Relaxed structures from a DFT study of the reaction Si-O + CH3OH → Si-OCH3 + H-O of one molecule with one Si-O bond in porous organosilicate glass (SiCOH) with two methyl groups to three Si (modelled as Si27C18O45H54)

They can include metastable forms, forms that only their symmetry keeps from distorting, and reference structures, such as a clean host or a free molecule. Many lattices were held, and may come from another functional. Learned potentials proposed many of the starting structures, and made any amorphous part.

A cell of the film after the reaction (19 C, 58 H, 46 O and 27 Si atoms), relaxed in r2SCAN+rVV10:
150
Lattice="12.8993 0.5674 -0.1927 0.5635 13.8189 0.6323 -0.2116 0.6282 13.1266" pbc="T T T"
O 0.919 2.645 0.148
O 10.182 6.54 0.282
H 4.198 0.581 0.403
C 7.618 2.072 0.487
Si 2.241 7.541 0.472
H 2.832 9.905 0.624
H 6.607 2.402 0.739
H 4.065 4.448 0.743
O 1.111 12.556 0.666
Si 8.238 14.107 0.674
O 6.907 10.669 0.793
H 4.892 6.001 1.039
H 4.248 8.9 0.955
O 9.721 13.502 0.97
C 3.929 5.48 1.075
H 8.268 2.276 1.344
O 11.165 11.381 1.502
O 7.159 13.233 1.526
Si 0.56 2.225 1.658
O 11.89 3.096 1.765
O 0.882 0.654 1.851
Si 10.56 6.563 1.862
H 4.364 11.931 1.858
O 12.161 6.832 2.01
O 1.59 7.516 1.959
Si 6.786 11.721 2.026
Si 10.743 12.86 2.038
H 3.545 5.477 2.101
Si 0.786 13.011 2.185
O 12.07 13.763 2.152
H 9.773 8.832 2.405
O 10.256 5.077 2.48
H 8.482 7.642 2.583
O 1.452 3.08 2.718
C 9.55 7.816 2.746
C 5.069 11.714 2.669
Si 11.138 3.836 3.004
Si 0.553 6.836 3.006
H 4.809 10.738 3.09
H 1.026 10.764 3.079
O 7.873 11.273 3.159
H 7.162 2.479 3.303
H 2.513 11.69 3.326
C 1.422 11.748 3.354
H 4.944 12.469 3.451
O 10.06 12.741 3.495
H 12.382 9.446 3.618
O 1.322 5.561 3.686
H 5.58 1.837 3.777
O 10.177 2.792 3.763
H 9.731 7.768 3.825
Si 1.019 4.005 3.993
O 12.313 4.356 4.02
C 12.954 8.635 4.083
C 6.556 2.16 4.155
Si 8.787 12.05 4.261
H 12.588 1.048 4.43
H 1.118 11.964 4.382
H 2.225 0.576 4.808
H 6.396 3.034 4.795
H 0.926 8.506 4.771
H 11.905 13.622 4.842
H 12.327 8.175 4.854
O 7.873 13.231 4.898
Si 7.387 0.811 5.092
Si 10.365 1.858 5.099
H 10.016 10.098 5.084
O 1.83 3.571 5.305
O 8.947 1.147 5.385
H 3.763 1.065 5.547
C 9.408 10.887 5.537
C 12.253 14.42 5.501
C 2.702 0.884 5.746
H 8.582 10.416 6.079
O 10.702 2.844 6.342
H 10.03 11.42 6.264
Si 1.91 2.393 6.441
H 12.543 13.987 6.463
H 12.259 5.533 6.569
O 0.4 2.055 6.929
H 3.201 13.869 7.085
O 7.23 14.399 7.157
Si 11.92 3.243 7.34
H 7.835 3.337 7.526
C 12.026 5.069 7.533
O 2.747 3.003 7.686
H 11.076 5.487 7.882
Si 6.57 1.266 7.991
O 5.097 1.927 8.114
H 8.871 2.115 8.266
C 7.865 2.544 8.28
H 12.804 5.346 8.251
H 12.301 12.374 8.37
O 11.599 2.485 8.747
Si 3.827 2.633 8.838
H 4.722 4.904 9.026
H 10.623 12.358 8.951
C 11.639 12.691 9.183
H 11.643 13.786 9.213
H 7.708 3.007 9.262
C 4.336 4.158 9.728
O 7.292 13.882 9.708
O 3.157 1.543 9.85
H 10 5.492 10.032
Si 11.89 2.551 10.338
H 3.485 4.593 10.262
H 5.127 3.945 10.456
H 8.836 6.757 10.462
O 12.641 3.966 10.616
O 12.399 10.354 10.653
Si 12.207 11.975 10.77
O 0.008 0.801 10.949
H 9.577 3.096 10.942
C 9.499 5.988 10.869
H 9.906 1.371 11.146
H 7.654 8.97 11.11
Si 6.961 13.487 11.228
C 10.325 2.375 11.282
O 11.393 8.038 11.338
H 8.878 5.249 11.385
O 1.501 5.138 11.54
O 0.741 12.006 11.451
O 7.471 11.976 11.477
O 5.377 13.557 11.517
H 6.039 9.161 11.81
Si 12.322 9.254 11.841
Si 4.069 14.477 11.801
Si 10.717 6.726 12.03
C 7.11 9.202 12.031
O 11.1 12.242 11.96
Si 0.258 4.269 12.064
O 2.862 13.424 12.068
H 1.967 5.75 12.15
Si 1.265 13.325 12.225
O 7.724 14.533 12.215
H 4.609 2.441 12.423
H 10.486 2.521 12.357
O 11.914 5.707 12.44
O 0.887 8.169 12.449
H 3.476 9.757 12.415
C 3.767 1.767 12.615
Si 7.608 10.856 12.647
H 2.879 2.385 12.785
H 7.769 3.307 12.777
H 7.349 8.426 12.765
O 9.161 10.822 13.12
O 11.653 9.967 13.151
Si 10.696 11.277 13.208
O 2.784 6.731 13.312
C 3.146 9.62 13.45

A cell of the film after the gas was taken out (18 C, 54 H, 45 O and 27 Si atoms), relaxed in r2SCAN+rVV10:
144
Lattice="12.8993 0.5674 -0.1927 0.5635 13.8189 0.6323 -0.2116 0.6282 13.1266" pbc="T T T"
H 8.196 2.713 0.059
O 0.876 2.918 0.486
H 3.887 0.43 0.646
O 10.193 6.675 0.605
C 7.653 2.1 0.785
O 1.123 12.304 0.831
H 6.646 2.51 0.904
Si 8.2 14.166 0.873
O 7.052 10.686 1.056
O 9.67 13.493 1.086
O 1.985 6.082 1.267
O 0.837 0.622 1.75
H 8.173 2.192 1.745
O 11.037 11.334 1.694
O 7.115 13.279 1.705
Si 0.545 2.197 1.886
H 4.354 11.808 1.887
O 12.433 6.657 2.008
O 11.895 3.058 2.094
Si 10.807 6.62 2.112
Si 6.775 11.769 2.233
Si 10.683 12.853 2.166
O 12.044 13.71 2.213
H 0.981 8.828 2.319
Si 0.76 12.947 2.279
Si 1.083 6.412 2.58
C 5.017 11.68 2.749
O 10.403 5.172 2.761
H 10.511 8.958 2.797
O 1.494 2.811 3.055
H 9.051 8.014 3.111
C 10.145 7.987 3.142
C 1.289 8.151 3.122
H 4.799 10.708 3.201
Si 11.217 3.898 3.315
H 2.33 8.369 3.381
H 2.431 11.57 3.435
O 7.781 11.416 3.466
H 4.787 12.458 3.485
H 0.799 10.931 3.644
C 1.39 11.851 3.609
O 10.015 12.838 3.635
H 7.289 2.828 3.721
O 1.549 5.386 3.76
H 0.672 8.363 4.001
H 5.681 2.215 4.142
O 10.205 2.95 4.131
Si 1.155 3.894 4.229
H 10.45 7.858 4.185
O 12.44 4.378 4.293
C 6.67 2.459 4.543
Si 8.741 12.247 4.485
H 1.322 12.333 4.588
H 12.631 1.172 4.655
H 11.925 13.808 4.901
H 2.409 0.53 5.125
O 7.873 13.498 5.055
H 6.546 3.28 5.257
Si 7.432 0.999 5.364
Si 10.423 1.937 5.403
H 9.924 10.321 5.428
O 1.958 3.535 5.568
O 9.006 1.226 5.696
C 12.284 14.507 5.66
C 9.364 11.17 5.833
H 3.927 1.063 5.87
C 2.868 0.865 6.062
H 8.542 10.781 6.44
H 10.031 11.737 6.49
H 12.564 13.946 6.557
Si 2.027 2.365 6.712
O 10.809 2.831 6.7
O 6.691 0.7 6.779
H 12.329 5.518 6.841
O 0.508 2.001 7.154
H 3.373 13.863 7.416
Si 12.076 3.22 7.635
C 12.223 5.045 7.822
H 8.054 3.318 7.937
O 2.798 3.008 7.985
Si 6.627 1.331 8.275
H 11.336 5.467 8.305
O 5.223 2.127 8.426
H 11.932 12.396 8.497
H 8.989 1.977 8.598
C 8.018 2.479 8.64
H 0.194 4.737 8.625
O 11.826 2.484 9.068
Si 3.859 2.623 9.149
H 10.306 12.37 9.212
C 11.335 12.71 9.36
H 11.336 13.805 9.389
H 7.89 2.886 9.65
H 4.516 4.94 9.575
O 7.21 13.892 9.94
O 3.248 1.389 10.023
C 4.173 4.104 10.194
H 9.53 5.842 10.269
Si 12.065 2.655 10.658
H 3.263 4.419 10.715
O 12.28 10.401 10.775
H 4.946 3.906 10.944
Si 12.04 12.018 10.903
H 8.475 7.081 10.963
O -0.01 3.486 11.072
H 9.804 3.434 11.223
C 9.152 6.259 11.208
H 3.628 7.353 11.163
H 7.405 9.132 11.168
O 0.108 0.9 11.406
H 9.95 1.677 11.397
O 0.569 12.136 11.463
Si 6.965 13.526 11.483
C 10.464 2.631 11.563
O 11.312 8.07 11.552
H 8.568 5.485 11.716
O 7.645 12.096 11.779
O 5.389 13.427 11.826
Si 12.304 9.283 11.949
H 5.851 9.525 11.91
O 1.24 5.582 12.048
Si 4.044 14.325 12.004
C 6.913 9.366 12.116
C 3.567 7.214 12.246
O 11.02 12.242 12.173
O 2.833 13.252 12.166
Si 10.532 6.832 12.275
Si 0.148 4.437 12.366
O 0.902 8.183 12.382
Si 1.24 13.26 12.404
O 7.633 14.69 12.411
O 11.608 5.639 12.536
H 4.214 6.377 12.52
H 10.61 2.742 12.644
H 3.955 8.116 12.728
C 3.589 1.617 12.836
H 4.461 2.274 12.762
Si 1.842 6.914 12.782
H 7.014 8.503 12.78
H 2.698 2.251 12.898
Si 7.655 10.872 12.851
O 9.209 10.595 13.24
O 11.766 9.999 13.321
Si 10.685 11.216 13.392

A cell of the film with the gas or its products, at a minimum along the reaction's path (19 C, 58 H, 46 O and 27 Si atoms), relaxed in r2SCAN+rVV10:
150
Lattice="13.1147 -0.3886 -0.0922 -0.3884 13.3201 0.3641 -0.1153 0.3827 12.5071" pbc="T T T"
H 6.166 0.246 -0.021
O 3.058 0.974 0.226
C 10.526 10.267 0.436
Si 10.869 12.077 0.445
O 9.502 12.944 0.406
H 11.459 9.693 0.452
O 0.737 5.021 0.616
Si 1.982 10.994 0.705
Si 8.456 -0.122 0.768
H 11.331 2.842 0.874
Si 2.17 5.584 1.133
H 6.109 3.291 1.275
H 7.603 4.243 1.347
O 1.611 9.546 1.288
H 9.941 9.991 1.32
O 8.529 1.317 1.519
Si 3.087 0.292 1.683
H 3.292 3.485 1.719
O 11.765 12.485 1.746
C 6.916 3.628 1.935
O 1.848 6.976 1.886
O 2.365 12.027 1.894
H 4.471 8.583 2.049
O 7.835 12.018 2.23
O 4.569 0.468 2.289
C 3.006 4.395 2.256
Si 2.069 8.473 2.423
H 6.687 9.214 2.495
O 2.024 1.026 2.651
Si 7.8 2.197 2.676
H 6.476 4.26 2.712
H 3.915 4.831 2.685
C 3.819 8.753 2.913
H 2.338 4.101 3.072
O 12.759 10.492 3.151
Si 11.928 11.881 3.236
H 3.987 9.776 3.266
H 8.217 9.178 3.387
C 7.182 9.538 3.412
O 6.768 1.227 3.494
Si 5.544 0.184 3.552
Si 7.206 11.367 3.582
O 8.913 2.72 3.73
H 4.13 8.065 3.707
O 1.047 8.666 3.672
O 5.708 11.983 3.815
O 10.48 11.578 3.876
Si 1.188 1.049 4.034
H 11.272 6.288 4.087
O 0.577 2.517 4.322
H 6.682 9.061 4.26
O -0.415 13.311 4.29
Si 0.319 9.928 4.364
O 10.12 0.527 4.592
O 4.752 0.4 4.934
Si 9.815 2.085 4.929
O 11.229 2.882 4.911
H 2.771 6.218 4.942
H 9.881 7.07 4.863
O 8.093 11.777 4.887
C 10.821 6.542 5.051
Si 9.638 12.239 5.115
O 1.422 10.807 5.164
O 2.142 0.654 5.271
O 12.297 8.978 5.268
Si 12.763 2.772 5.421
H 10.593 5.6 5.559
O 0.15 4.682 5.746
H 3.087 4.747 5.865
C 2.731 5.781 5.945
Si 3.536 0.257 5.997
Si 11.964 7.583 6.04
O 0.275 7.221 6.418
H 2.531 8.392 6.352
H 7.952 1.792 6.471
C 8.946 2.248 6.542
H 4.042 9.311 6.468
Si 1.001 5.774 6.578
H 3.422 6.327 6.592
Si 2.067 10.751 6.658
C 10.317 11.675 6.723
H 11.413 11.656 6.671
H 12.572 0.747 6.832
H 8.811 3.299 6.817
O 3.044 12.03 6.849
C 3.034 9.202 6.883
C 12.887 1.787 6.977
H 9.99 10.658 6.964
H 3.84 2.387 7.2
H 9.483 1.745 7.354
C 3.836 1.324 7.459
H 0.798 2.161 7.453
O 11.292 7.99 7.466
H 10.036 12.347 7.539
O 0.804 10.849 7.686
H 12.249 2.223 7.755
H 4.799 1.088 7.922
H 3.116 8.911 7.934
H 3.053 1.159 8.207
O 0.989 5.387 8.164
H 8.012 12.153 9.027
H 4.747 7.198 9.128
Si 11.61 7.927 9.057
H 4.921 10.145 9.05
O 9.855 0.128 9.255
Si 0.54 10.707 9.27
O 12.352 6.519 9.382
O 12.597 9.147 9.479
H 2.61 3.471 9.646
H 4.469 5.527 9.637
Si 0.575 6.019 9.596
H 9.489 11.355 9.612
H 4.749 11.784 9.688
H 9.394 7.174 9.752
H 9.494 8.941 9.772
O -0.065 12.102 9.839
C 8.805 12.199 9.778
H 10.59 0.151 9.888
C 4.601 6.55 10
C 10.04 8.021 10.004
O 1.955 10.396 9.975
C 4.795 10.726 9.969
O 1.779 6.962 10.133
H 3.996 2.485 10.162
C 3.139 3.066 10.514
O 0.284 4.783 10.584
H 5.519 6.583 10.596
H 5.687 10.578 10.587
O 1.317 0.874 10.688
H 8.353 12.103 10.773
Si 3.283 10.234 10.89
Si 3.155 7.121 10.989
H 3.519 3.904 11.108
H 10.229 7.998 11.081
H 7.232 0.92 11.19
Si -0.008 12.895 11.243
O 3.357 8.687 11.383
Si 2.036 2.047 11.568
O 11.598 12.912 11.61
H 10.957 2.831 11.677
C 6.981 0.267 12.033
H 6.395 12.586 12.003
Si 0.02 4.28 12.115
H 9.84 10.359 12.056
H 10.773 4.504 12.236
O 3.124 11.207 12.194
O 0.878 2.91 12.299
C 11.36 3.588 12.358
O 3.03 6.256 12.358
O 0.583 11.928 12.399

A cell of the film with the gas or its products, at a minimum along the reaction's path (19 C, 58 H, 46 O and 27 Si atoms), relaxed in r2SCAN+rVV10:
150
Lattice="13.1147 -0.3886 -0.0922 -0.3884 13.3201 0.3641 -0.1153 0.3827 12.5071" pbc="T T T"
Si 10.806 11.155 0.33
O 1.26 5.664 0.352
H 10.776 8.727 0.545
Si 8.392 0.822 0.622
H 12.439 9.333 0.57
Si 2.255 11.202 0.79
H 11.892 3.514 0.991
Si 2.707 5.941 1.047
H 6.648 10.307 1.229
O 7.939 2.205 1.369
H 3.705 3.753 1.434
Si 3.167 0.635 1.474
O 1.862 9.85 1.562
O 2.81 12.325 1.818
O 2.568 7.302 1.907
H 8.251 9.96 1.885
O 10.793 11.577 1.891
C 3.244 4.512 2.074
O 8.152 12.997 2.139
O 4.51 1.132 2.212
H 6.191 4.51 2.153
C 7.237 10.27 2.151
O 1.86 1.185 2.256
H 7.81 5.114 2.535
H 2.401 4.039 2.586
Si 2.337 8.716 2.636
H 4.628 9.511 2.701
H 3.978 4.809 2.827
H 6.809 9.511 2.812
Si 7.677 2.705 2.89
C 7.024 4.421 2.855
Si 7.295 11.907 2.982
O 12.449 10.081 3.249
O 5.785 12.499 3.191
Si 11.6 11.457 3.285
Si 5.513 0.556 3.352
C 3.882 9.267 3.464
O 12.584 12.718 3.453
Si 1.02 0.817 3.589
O 6.633 1.682 3.642
O 9.058 2.661 3.745
O 1.102 8.525 3.677
H 6.679 4.737 3.845
H 4.303 8.482 4.1
H 3.734 10.168 4.069
O 0.379 2.153 4.231
H 1.912 5.67 4.258
Si 0.007 9.46 4.408
O 10.579 11.397 4.527
O 7.962 11.754 4.46
H 10.207 5.562 4.64
O 2.023 0.145 4.658
O 4.688 0.269 4.705
O 9.966 0.402 4.831
O 11.98 8.127 4.94
Si 9.754 1.996 5.048
O 11.229 2.667 5.192
H 3.055 4.809 5.302
C 2.313 5.613 5.273
Si 9.322 12.125 5.262
H 9.247 6.825 5.44
Si 12.735 2.159 5.539
H 2.822 6.558 5.48
O 0.731 10.356 5.54
C 10.075 6.122 5.571
Si 2.969 13.206 5.907
Si 11.619 6.994 6.043
O 12.857 5.957 6.162
O 2.989 11.606 6.222
O 0.415 3.781 6.307
H 9.796 5.405 6.349
H 7.754 1.807 6.444
H 3.461 8.735 6.383
Si 0.956 5.297 6.47
C 8.732 2.289 6.556
H 12.059 13.113 6.569
C 12.71 0.73 6.708
H 8.559 3.356 6.724
Si 1.851 10.544 6.695
H 3.081 1.925 6.885
H 1.921 8.121 7.01
H 9.082 10.438 7.022
C 9.201 11.526 6.998
C 3.349 0.882 7.088
C 2.65 8.932 7.09
H 0.568 0.974 7.276
H 4.347 0.88 7.54
H 11.98 0.898 7.509
H 9.212 1.88 7.452
O 11.427 7.752 7.474
H 8.338 11.974 7.503
H 10.101 11.776 7.568
H 2.64 0.488 7.822
O 1.503 5.451 7.998
O 1.075 11.211 7.963
H 3.062 8.892 8.101
H 4.457 10.679 8.652
Si 12.05 7.909 8.961
O 0.38 7.563 9.1
H 2.327 3.224 9.163
H 5.655 7.249 9.235
O 12.345 9.489 9.254
H 3.875 12.207 9.324
Si 1.271 6.248 9.381
Si 0.496 10.88 9.429
H 3.647 2.129 9.613
C 4.303 11.233 9.582
O 2.704 6.71 9.948
C 2.974 2.906 9.986
H 10.66 6.177 9.969
H 5.283 11.416 10.035
H 5.617 5.719 10.122
O -0.003 12.267 10.091
C 5.518 6.803 10.225
C 10.883 7.223 10.202
H 9.937 7.775 10.212
H 3.586 3.765 10.284
O 1.677 10.228 10.324
O 0.484 5.292 10.419
H 9.568 10.809 10.421
H 9.004 12.496 10.38
Si 3.233 10.358 10.798
H 7.864 11.18 10.775
Si 3.881 7.25 10.928
H 6.327 7.155 10.873
C 8.892 11.535 10.894
O 0.894 1.196 10.956
H 6.861 1.508 11.138
O 3.775 8.865 11.088
H 11.308 7.261 11.209
Si 2.003 2.302 11.419
H 11.448 9.594 11.54
Si -0.05 13.024 11.52
H 6.809 13.111 11.792
C 6.964 0.742 11.914
H 11.236 3.555 11.863
Si 0.397 4.882 12
O 11.541 12.663 11.983
H 10.299 0.833 12.137
O 1.236 3.5 12.186
O 3.256 11.241 12.174
O 9.154 11.684 12.291
H 5.993 0.638 12.41
O 9.711 1.538 12.435
O 3.706 6.569 12.388
O 3.022 1.59 12.476
C 11.785 4.279 12.472
H 11.233 5.223 12.463
C 11.346 9.836 12.601
O 0.815 12.195 12.603

A cell of the film after the reaction (19 C, 58 H, 46 O and 27 Si atoms), relaxed in r2SCAN+rVV10:
150
Lattice="13.1147 -0.3886 -0.0922 -0.3884 13.3201 0.3641 -0.1153 0.3827 12.5071" pbc="T T T"
C 11.899 3.965 0.038
Si 10.814 11.104 0.329
O 1.282 5.695 0.387
Si 8.451 0.792 0.615
H 10.819 8.679 0.551
H 12.471 9.311 0.604
Si 2.248 11.212 0.78
Si 2.749 5.961 1.045
H 11.908 3.599 1.071
H 6.73 10.27 1.214
O 8.01 2.176 1.365
H 3.725 3.763 1.443
Si 3.155 0.646 1.468
O 1.858 9.859 1.551
O 2.797 12.337 1.809
O 2.658 7.335 1.89
O 10.815 11.544 1.885
H 8.287 9.907 1.963
C 3.28 4.534 2.079
H 6.224 4.478 2.121
O 8.198 12.964 2.132
O 4.515 1.135 2.183
C 7.266 10.241 2.168
O 1.859 1.188 2.272
H 7.848 5.084 2.475
H 2.434 4.077 2.6
Si 2.362 8.735 2.622
H 4.605 9.662 2.731
C 7.064 4.401 2.816
H 4.024 4.825 2.826
H 6.789 9.503 2.818
Si 7.711 2.683 2.876
Si 7.314 11.892 2.972
O 5.804 12.496 3.137
Si 5.524 0.545 3.312
O 12.461 10.055 3.262
Si 11.61 11.43 3.286
C 3.872 9.34 3.478
O 12.593 12.691 3.459
Si 1.02 0.799 3.601
O 6.645 1.668 3.609
O 1.116 8.496 3.641
O 9.072 2.643 3.764
H 6.729 4.736 3.803
H 4.336 8.555 4.084
H 3.671 10.205 4.118
O 0.368 2.124 4.252
H 1.791 5.651 4.264
Si 0.031 9.421 4.4
O 10.573 11.371 4.515
O 7.954 11.758 4.465
O 2.029 0.126 4.663
O 4.698 0.238 4.661
H 10.105 5.604 4.675
O 9.988 0.38 4.836
O 12.012 8.073 4.923
Si 9.759 1.97 5.067
O 11.23 2.645 5.234
H 2.997 4.897 5.319
C 2.208 5.655 5.275
Si 9.325 12.106 5.26
H 2.662 6.635 5.439
H 9.207 6.957 5.395
O 0.767 10.301 5.536
Si 12.735 2.126 5.568
C 9.984 6.209 5.58
Si 2.991 13.189 5.889
Si 11.572 6.998 6.054
O 12.732 5.88 6.223
O 3.006 11.592 6.216
O 0.425 3.743 6.337
H 7.734 1.779 6.422
H 9.638 5.544 6.378
H 3.504 8.729 6.432
Si 0.889 5.284 6.5
C 8.717 2.242 6.564
H 12.071 13.076 6.586
C 12.721 0.691 6.729
Si 1.872 10.528 6.697
H 8.559 3.308 6.754
H 3.132 1.92 6.856
H 9.056 10.412 7.009
C 9.208 11.496 6.992
C 3.397 0.877 7.063
H 1.973 8.113 7.079
C 2.689 8.936 7.133
H 0.583 0.935 7.289
H 4.398 0.872 7.505
H 11.997 0.851 7.537
H 9.174 1.805 7.458
O 11.41 7.814 7.457
H 8.366 11.966 7.513
H 10.123 11.712 7.552
H 2.691 0.492 7.805
O 1.074 11.212 7.943
O 1.45 5.454 8.021
H 3.104 8.932 8.143
H 4.451 10.744 8.642
Si 12.026 7.95 8.95
O 0.348 7.589 9.088
H 2.242 3.224 9.16
H 5.59 7.27 9.156
O 12.338 9.523 9.261
Si 1.231 6.275 9.394
Si 0.503 10.901 9.417
H 3.921 12.255 9.392
H 3.561 2.121 9.595
C 4.322 11.257 9.597
H 10.615 6.215 9.919
O 2.668 6.74 9.944
C 2.903 2.909 9.973
H 5.577 5.733 10.032
H 5.312 11.392 10.048
C 5.484 6.817 10.147
O 0.026 12.299 10.072
H 3.529 3.765 10.248
C 10.846 7.254 10.174
H 9.906 7.815 10.189
O 1.686 10.244 10.307
H 9.61 10.791 10.405
H 8.985 12.456 10.407
O 0.447 5.349 10.461
H 6.316 7.161 10.769
Si 3.239 10.371 10.794
H 7.892 11.089 10.762
Si 3.87 7.261 10.902
C 8.906 11.478 10.895
O 0.832 1.221 10.991
H 6.932 1.469 11.117
O 3.776 8.876 11.085
H 11.266 7.268 11.183
Si 1.954 2.324 11.429
Si -0.065 13.028 11.515
H 11.51 9.554 11.559
H 6.839 13.071 11.81
C 7.017 0.719 11.91
H 11.22 3.618 11.957
Si 0.388 4.929 12.041
O 11.521 12.619 11.961
H 10.356 0.797 12.113
O 1.208 3.532 12.201
O 3.255 11.252 12.17
O 9.157 11.602 12.296
H 6.043 0.648 12.407
O 9.773 1.497 12.43
O 3.724 6.558 12.356
O 2.986 1.611 12.474
H 11.239 5.296 12.532
C 11.385 9.797 12.617
O 0.808 12.202 12.592

A cell of the film after the gas was taken out (18 C, 54 H, 45 O and 27 Si atoms), relaxed in r2SCAN+rVV10:
144
Lattice="13.1147 -0.3886 -0.0922 -0.3884 13.3201 0.3641 -0.1153 0.3827 12.5071" pbc="T T T"
O 3.118 0.987 0.199
C 10.515 10.32 0.41
O 9.464 12.987 0.361
H 11.451 9.753 0.453
Si 10.84 12.134 0.469
O 0.795 5.04 0.674
Si 2.046 11.015 0.705
H 11.441 2.844 1.038
Si 7.984 13.038 1.03
O 8.051 1.248 1.116
Si 2.234 5.614 1.161
O 1.675 9.573 1.304
H 9.893 10.011 1.258
H 7.887 4.292 1.4
H 6.228 3.69 1.553
Si 3.143 0.316 1.661
H 3.374 3.521 1.724
O 1.929 7.008 1.919
O 2.478 12.04 1.885
O 11.607 12.522 1.858
C 7.193 3.767 2.064
O 4.602 0.54 2.303
C 3.101 4.432 2.269
H 4.498 8.667 2.277
O 8.003 12.088 2.355
Si 7.845 2.102 2.483
Si 2.074 8.51 2.47
H 6.769 9.314 2.461
O 2.037 1.026 2.599
H 4.018 4.87 2.677
H 7.056 4.378 2.962
H 2.452 4.136 3.1
C 3.778 8.825 3.087
O 12.69 10.544 3.208
O 9.261 2.199 3.272
Si 11.873 11.941 3.337
H 8.238 9.205 3.444
C 7.213 9.592 3.421
H 3.899 9.853 3.448
Si 5.598 0.248 3.543
O 6.815 1.303 3.474
O 0.962 8.69 3.644
Si 7.262 11.416 3.639
O 5.76 12.048 3.773
H 4.04 8.143 3.904
Si 1.247 1.077 4.005
H 11.309 6.321 4.027
O 10.497 11.653 4.12
H 6.645 9.098 4.215
O 0.699 2.569 4.307
O -0.4 13.391 4.307
Si 0.27 9.95 4.381
Si 9.868 2.044 4.775
O 11.299 2.808 4.781
H 9.893 7.057 4.807
O 4.841 0.445 4.949
H 2.777 6.151 5.018
C 10.839 6.536 4.992
O 8.063 11.806 5.001
O 10.128 0.482 5.126
O 2.22 0.651 5.214
O 1.399 10.806 5.169
O 12.277 8.985 5.311
Si 12.805 2.754 5.377
Si 9.602 12.192 5.374
H 10.621 5.576 5.469
H 8.54 3.845 5.795
O 0.116 4.675 5.774
Si 3.596 0.252 5.971
H 7.764 2.267 6.014
C 8.727 2.789 6.016
H 3.073 4.713 5.996
C 2.711 5.746 6.033
Si 11.947 7.563 6.034
H 2.479 8.411 6.317
O 0.26 7.212 6.426
Si 0.965 5.759 6.621
H 3.998 9.276 6.607
H 12.681 0.681 6.72
H 3.38 6.318 6.681
Si 2.059 10.777 6.657
O 3.109 12.009 6.77
C 12.911 1.734 6.912
C 2.953 9.187 6.922
H 10.015 10.32 6.905
C 10.131 11.408 6.947
H 9.145 2.726 7.026
H 11.191 11.613 7.137
H 3.836 2.355 7.232
H 0.8 2.172 7.44
C 3.838 1.286 7.467
O 11.235 7.917 7.452
H 12.209 2.1 7.669
O 0.826 10.991 7.705
H 9.556 11.79 7.796
H 4.793 1.05 7.95
H 2.926 8.854 7.964
H 3.038 1.095 8.191
O 0.909 5.386 8.209
H 4.806 10.138 8.939
Si 11.573 7.949 9.042
H 4.714 7.214 9.095
Si 0.516 10.759 9.272
O 12.322 6.563 9.437
O 12.562 9.19 9.377
H 2.599 3.516 9.645
H 4.418 5.536 9.57
Si 0.531 6.04 9.644
H 4.683 11.778 9.583
H 9.485 9.026 9.718
H 9.346 7.261 9.773
C 4.735 10.721 9.861
O -0.093 12.121 9.904
C 4.574 6.549 9.954
C 10.009 8.104 9.989
O 1.901 10.382 10.001
H 3.995 2.515 10.098
O 1.759 6.965 10.153
H 5.656 10.567 10.432
C 3.155 3.096 10.489
H 5.503 6.554 10.533
O 1.347 0.898 10.692
O 0.236 4.821 10.651
Si 3.269 10.236 10.855
Si 3.154 7.127 10.977
H 6.982 0.154 11.076
H 3.563 3.922 11.082
H 10.2 8.122 11.066
Si 0.008 12.934 11.297
O 3.373 8.693 11.355
Si 2.077 2.07 11.561
O 11.656 12.989 11.719
H 11.001 2.798 11.86
H 9.876 10.431 11.995
H 6.82 11.819 12.021
Si 0.054 4.297 12.187
O 3.16 11.213 12.162
O 0.942 2.94 12.32
C 6.603 12.845 12.335
H 10.808 4.478 12.402
O 3.061 6.278 12.359
O 0.634 11.972 12.443
C 11.417 3.575 12.51
H 5.598 12.858 12.77
